DFT results

With DFT (PBEsol), we obtain for chalcopyrite zinc silicon arsenide in I4̄2d, tetragonal a computed energy gap of 1.03 eV. As measured, ZnSiAs2 (I-42d) has a band gap of 1.7 eV (chalcopyrite, 298 K).
Calculations on BaGa₂Te₄ in P4/nbm, tetragonal with WC yield a formation energy per atom of -0.80 eV atom⁻¹.
Calculations on Ti2TaMo3 in Cmmm (+1% uniaxial strain along [100]) with r2SCAN+SOC yield a cell volume per atom of 16.1 Å³/atom.
Calculations on Mg₂ScWS₃O₃ in P1, triclinic with PET-OMAD-S (machine-learned potential) (remark: without LO-TO splitting) yield a top zone-centre optical mode of 868 cm-1.
Calculations on ordered Mg₀.₆Cd₀.₄O in R3̄m, rhombohedral with hybrid DFT (HSE06) yield a computed energy gap of 3.27 eV.
With PET-OMAD-S (machine-learned potential), we obtain for Nb₂Mo₄IrPt in Pm, monoclinic a lowest zone-centre optic mode frequency (negative when imaginary) of 87.21 cm-1.
Calculations on Ga3P2As in I-4m2 (-1% biaxial strain in the (001) plane) with DFT (PBEsol) yield a lowest zone-centre optic mode frequency (negative when imaginary) of 78.17 cm-1.
Calculations on Ra₂CdSeO₆ in Fm3̄m, cubic with PET-MAD-S 1.6 (machine-learned potential) yield a Hill shear modulus of 64.10 GPa, a VRH Young's modulus of 161.0 GPa, a C11 of 185.1 GPa, a C12 of 72.15 GPa, a C44 of 69.77 GPa and a Poisson's ratio (Voigt–Reuss–Hill average) of 0.256.
With SCAN, we obtain for iron monosilicide in P6₃/mmc, hexagonal (remark: doubtful: it includes the strain energy of another functional's geometry) an energy relative to the CsCl-type phase of 770.5 meV per atom.
Calculations on barium metatantalate in P3̄1m, trigonal with DFT (PBEsol) yield a C13 of 51.26 GPa, a C33 of 93.65 GPa, a C44 of 30.48 GPa, a Poisson's ratio (Voigt–Reuss–Hill average) of 0.324, a longitudinal wave speed cL in a polycrystal of 4.530 km/s and a polycrystalline transverse sound velocity of 2.310 km/s.
Calculations on CsLi2LaI6 in R3 with DFT (PBEsol) yield a bulk elastic modulus of 13 GPa.
With DFT (r2SCAN), we obtain for Lu2Si2O7 in C2/m (-1.5% biaxial strain in the (100) plane) (remark: without LO-TO splitting) a top zone-centre optical mode of 1101 cm-1.